Formula & Space group & System & lab value & Theory & Remark & E_form [eV per atom] \\
\hline
ScGeBiTe4 & #160 & 2D form, 1L nanosheet & - & optB88-vdW & doubtful: it includes the strain energy of another functional's geometry & -0.50 \\
WPt3 & #194 & - & - & LDA & doubtful: it includes the strain energy of another functional's geometry & -0.24 \\
IrRu3O8 & Immm & - & - & r2SCAN+rVV10 & - & -1.18 \\
Y8Ag2Ga & #12 & - & - & LDA & doubtful: it includes the strain energy of another functional's geometry & -0.21 \\
VSiTe & #129 & - & - & rMS-RPBEl & doubtful: it includes the strain energy of another functional's geometry & -0.32 \\
BaPt3 & #166 & - & - & r²SCAN & - & -0.72 \\
KNa2H3Cl6 & #12 & - & - & rSCAN & doubtful: it includes the strain energy of another functional's geometry & -1.33 \\
Zr4Zn6Al3Sn3 & #69 & - & - & LDA & doubtful: it includes the strain energy of another functional's geometry & -0.39 \\
Nb3Co2Rh & #8 & - & - & MACE-MPA-0 (machine-learned potential) & - & -0.17 \\
Ta5Nb5C2N3 & #156 & - & - & SG4 & - & -0.82 \\
SrCaSn & #216 & - & - & HSE & - & -0.66 \\
B10N8AsP & C222 & - & - & SG4 & - & -0.71 \\
Li3Ba2TaN4 & #15 & - & - & GGA-PBEsol & - & -0.97 \\
Bi2Se3 & #167 & - & Bi2Se3 (R-3m): formation enthalpy = -140.2 kJ/mol & r²SCAN & - & -0.36 \\
Y8C4Bi & #12 & - & - & r2SCAN+D3(BJ)-ATM+SOC & doubtful: it includes the strain energy of another functional's geometry & -0.51 \\
Pd8Te & #139 & - & - & rVV10 & doubtful: it includes the strain energy of another functional's geometry & -0.07 \\